compound; symmetry; case; functional; remark; result
CdZn5Se4Te2; No. 157; +1.6% biaxial strain parallel to (0001); PBEsol0; -; calculated minimum direct energy gap 2.286 eV
LaCuSb; P63/mmc; -; PET-MAD-S 1.6 (machine-learned potential); -; lowest q = 0 optical phonon frequency ν_opt (minus sign if imaginary) 43.23 cm^-1
Nb5W; No. 123; -; r²SCAN; -; "theoretical density 10.21 g/cm^3; average nearest-neighbor distance 2.820 Å; a-axis length 3.267 Å; lattice constant c 9.879 Å; mean W-site bond distance (CN = 8) 2.802 Å"
PbCd2S3; P3m1; on the lattice of PbCd2Se3; r²SCAN; -; calculated minimum direct energy gap 1.364 eV
CsNa2AsSe4; No. 121; -; PET-OMat-S (machine-learned potential); without LO-TO splitting; highest Γ-point phonon frequency 274 cm^-1
MnAuLi; No. 107; -; LDA; doubtful: it includes the strain energy of another functional's geometry; formation energy from the elements 0.1 eV atom⁻¹
H4CrO2Cl2; No. 12; collinear up-up-down state; r²SCAN; -; magnetic moment per atom 0.1 μB per atom
CoAlSn; I4mm; -; PBEsol; -; formation energy from the elements 0.0 eV atom⁻¹
Fe5Mn3; No. 139; -; r²SCAN; -; magnetic moment per atom 2.0 μB per atom
Tl2MoBr5I; No. 107; -; r²SCAN; -; formation energy from the elements -0.9 eV atom⁻¹
Ti4CoCu3; No. 107; under biaxial strain of +1.6% in the (001) plane, other dimensions fixed; SevenNet-l3i5 (machine-learned potential); -; "E_strain 6.741 meV atom⁻¹; average in-plane normal stress (+ tensile, − compressive) 4.630 GPa"
Fe6ZnSi; No. 187; -; PBEsol; -; magnetic moment per atom 1.5 μB per atom
Hg3STe2; No. 156; -; PET-OMAD-S (machine-learned potential); -; formation energy from the elements -0.1 eV atom⁻¹
SrCaMg4O6; C2/m; +0.5% biaxial strain in the (001) plane; r²SCAN; -; "E_strain 0.445 meV atom⁻¹; average in-plane normal stress (+ tensile, − compressive) 1.449 GPa"
Fe3CoPtNi7; Pmmm; -; PBEsol+DMFT; -; "largest screened d-shell local moment in the paramagnetic phase 2.558 μ_B; largest instantaneous d-shell moment m_inst 2.769 μ_B"
SnTaMoS6; No. 156; -; r²SCAN; -; electronic DOS in a window of about ±0.2 eV centered on the Fermi energy 0.333 states/eV per atom
Co6CuAg; No. 25; P = 10 GPa; r2SCAN+rVV10; -; magnetic moment per atom 1.4 μB per atom
RuPd4CoSi3; No. 38; -; optB86b-vdW; doubtful: it includes the strain energy of another functional's geometry; formation energy from the elements -0.5 eV atom⁻¹
HfZrO4; P-4m2; -1.2% biaxial strain in the (001) plane; rev-vdW-DF2; -; "E_strain 5.842 meV atom⁻¹; average in-plane normal stress (+ tensile, − compressive) -7.088 GPa"
Co4Ni; No. 71; +1.6% biaxial strain parallel to (100); r²SCAN; -; maximum distance from Co to its first-shell neighbors 2.544 Å
TaNi3; No. 11; -; PBEsol; -; calculated band gap 0.0 eV
C8H8N2Se2; No. 15; P = 3 GPa; rVV10; -; "a-axis length 9.250 Å; length of lattice vector b 12.48 Å; lattice constant c 7.835 Å; theoretical density 2.433 g/cm^3; average nearest-neighbor distance 1.192 Å"
Mn5Ga2Ge; No. 119; -2% biaxial strain parallel to (001); PBEsol; not the ground state; lattice strain perpendicular to the (001) planes 2.707 %
Mg4Pt3Zn; No. 123; -; PET-OMat-S (machine-learned potential); without LO-TO splitting; highest Γ-point phonon frequency 315 cm^-1
Y2AuCu; No. 26; cell parameters taken from La2AuCu; r2SCAN+D3(BJ); -; electronic DOS in a window of about ±0.2 eV centered on the Fermi energy 0.848 states/eV per atom
Ba5SnS6; No. 12; +1.5% biaxial strain parallel to (100); HSE06; -; calculated band gap 2.7 eV
Fr2AsOF5; No. 107; uniaxial strain ∥ [110]: -2.4%; PBEsol; -; "E_strain 0.818 meV atom⁻¹; longitudinal stress in uniaxial tension (+) or compression (−) -0.425 GPa"
HfZrTi2Se8; -; two-dimensional structure, uniaxial strain of +1% in the sheet plane, transverse to the shortest primitive vector, no Poisson relaxation; r²SCAN; -; conduction band minimum below the vacuum level 5.4 eV
CaAl2As2; R-3m; +1.8% shear strain between [1-100] and [11-20]; HSE06; -; calculated band gap 0.7 eV
Ni2AuCuIn8; P422; -; HSE06; -; calculated band gap 0.0 eV
SrLaCu2Ge12; I4/mmm; -1% biaxial strain in the (100) plane; r²SCAN; -; volume per atom 20 Å^3/atom
UPAs; No. 129; -; PBEsol+SOC; -; "electronic DOS in a window of about ±0.2 eV centered on the Fermi energy 1.683 states/eV per atom; maximum spin magnetic moment on a single atom 0.999 μ_B; largest absolute orbital contribution to an atom's magnetic moment 1.364 μ_B"